DFT results

compound, space group, functional, volume [Å³ per atom]
Ca6 Ga1 Zn5, Cmmm, PBEsol, 24
Hf1 N5 Nb4, I4/m, PBEsol, 11
WMo3P6SbAs, Cm, GAM, 15
Fe1 Pd4, I4/m, PBEsol, 14
CrMn2Ni5, I4/mmm, MEAM (force field), 11
Cs2 H4 Ni1, I4/mmm, MACE-MPA-0 (machine-learned potential), 24
Ca2RuRhO6, C2/m, PBEsol, 11
Ag1 Ca1 In1 Mg1 Se4, I-4, r2SCAN, 29
Ag3 Ti2, I4/mmm, HSE06, 17
Cu9 Li2 Ni1, P-3m1, SevenNet-l3i5 (machine-learned potential), 12
TiNi2, P63/mmc, MEAM (force field), 13
Ca2 In1 O8 Sc3, Cm, r2SCAN, 12
Mo2 Ta3 W2, P-1, r2SCAN, 17
C2 V1 W1, P4/mmm, PET-OMAD-S (machine-learned potential), 10
As1 Sb3, R-3m, SCAN, 29
As8 Be2 Cd2 Pb1 Sn3, C2, r2SCAN, 25
N4 Si1 Sn2, Imma, r2SCAN, 11
Cu3AgHg2Sn2Te8, C2, PBEsol, 30
Sr4SbBr5, C2/m, PBEsol, 37
Al1 Se1 Zr3, Cmcm, HSE06, 21
Bi1 La2 Sb1 Sc2, I4mm, SevenNet-0 (machine-learned potential), 30
Pd2CoNiGe2, P-4m2, PBEsol, 13
Mg1 O4 Sn3, C2/m, r²SCAN+D3(BJ), 17
ordered Pt3Al0.75Ga0.25, P-42m, MACE-MPA-0 (machine-learned potential), 15
Al1 As4 B1 Ga2, Cm, PET-OMat-S (machine-learned potential), 21
BaAgPb6, P4/mmm, PET-OMAD-S (machine-learned potential), 32
ordered Cs0.5K0.5VN2, I-4m2, OFR2, 18
Ag1 Ho1 Te2, P-42_1m, PBEsol, 28
ordered Sn0.2Ge0.8S0.2Te0.7Se0.1, Pm, PBEsol, 25
ordered YSc3Sb1.5As2.5, Imm2, r2SCAN, 24
Ag1 Ca1 La1 Te3, P2_1/m, MACE-MPA-0+D3(BJ) (machine-learned potential), 30
ordered Cd0.2Hg0.2Zn0.6Te, R3m, r2SCAN, 31